Simulation summary

[r²SCAN+rVV10] Rb2MoO2S2 (#15): field gradient Vzz (S) = 3.38 ×10²¹ V/m², field gradient's asymmetry (S) = 0.69, quadrupole coupling size (S) = 5.67 MHz, highest NQR line (S) = 3.05 MHz
[r²SCAN shifted to the HSE06 gap] Na2PdO2 (#36): refractive index at long wavelengths = 2.00, electronic permittivity = 3.99, refractive index at 589 nm = 2.07, birefringence at long wavelengths = 0.216, birefringence at 589 nm = 0.237, Abbe number = 19
[r²SCAN] SrCaIr4 (#216), 193Ir Mössbauer spectroscopy: isomer shift against Ir metal (Ir) = 1.27 mm/s
[r²SCAN+U] AmVSi2O7 (#5): sizes of spin moments (with spin-orbit coupling, Am) = 5.20 μB, sizes of spin moments (with spin-orbit coupling, V) = 1.55 μB, net spin moment (with spin-orbit coupling) = 7.83 μB per formula unit
[r²SCAN] Sc2MgNi3 (P4/mmm): elastic constant (C11) = 153 GPa, elastic constant (C12) = 86.8 GPa, elastic constant (C13) = 80.7 GPa, elastic constant (C33) = 150 GPa, elastic constant (C44) = 52.1 GPa, elastic constant (C66) = 62.5 GPa
[r²SCAN] Y5Te (P4/mmm): reflectance (450 nm) = 46 %, reflectance (550 nm) = 46 %, reflectance (633 nm) = 47 %, reflectance (650 nm) = 48 %
[r²SCAN+U+rVV10] CdI2-type TiCl2: electron density of states mass = 5.8 m_e, effective density of conduction states at 300 K = 3.5e+20 per cm³, distance to the next conduction band of its spin = 0.63 eV, hole mass = 8.4 m_e, hole density of states mass = 12 m_e, effective density of valence states at 300 K = 1.1e+21 per cm³
[r²SCAN] La2InGa2 (#65): reflectance (450 nm) = 50 %, reflectance (550 nm) = 56 %, reflectance (633 nm) = 56 %, reflectance (650 nm) = 56 %
[r²SCAN] CuMn10N8 (#12): net magnetic moment = 0.00 μB per atom
[r²SCAN] MgZnSi2As4 (#82): distance to the next valence band = 0.10 eV
[r²SCAN] Mn2RhCu (#25): unscreened plasma energy of free electrons = 3.32 eV, least unscreened plasma energy over polarisations = 2.57 eV, lowest plasmon = 11.06 eV, sunlight absorbed by an opaque piece = 41 %, daylight through a 10 nm film = 17 %, width of hyperbolic range = 0.00 eV
[r²SCAN] Gd2CoSn4 (#38): mean Bader basin volume (Gd) = 19.7 Å³, mean Bader basin volume (Co) = 16.1 Å³, mean Bader basin volume (Sn) = 28.4 Å³